First-principles data

[r2SCAN+rVV10] α-cristobalite SiO2(101) with 4.9 single silanols per nm², reaction Hf-O-H* + Hf(NMe2)4 → Hf-O-Hf(NMe2)3* + HNMe2 (next cycle's ligand exchange; following O-H* + HfCl4 → O-HfCl3* + HCl and then O-HfCl3* + H2O → O-HfCl2(OH)* + HCl and then O-HfCl2(OH)* + H2O → O-HfCl(OH)2* + HCl and then O-HfCl(OH)2* + H2O → O-Hf(OH)3* + HCl; the grafted Hf is bonded to one O and one OH of the surface), 1.63 nm² cell (remark: this method missed its lab check on barriers; a lower path may exist; other bonds change too): energy barrier measured from the adsorbed state = 0.22 eV, transition state energy with respect to the isolated reactants = -1.95 eV, reverse activation energy from the adsorbed products = 1.07 eV, overall kinetic barrier for reaction and desorption (largest cumulative climb between any state and a later one) = 1.43 eV
[ωB97M-V//r2SCAN+rVV10] Si(110), with one H on each top Si atom, reaction BuSH → SBu* + H* (by S-H scission, opening one of the surface's Si-Si bonds; BuSH = butanethiol), 1.25 nm² cell (remark: r2SCAN+rVV10 missed its lab check on barriers): reaction barrier from the adsorbed state = 1.78 eV, TS energy relative to separated reactants = 1.31 eV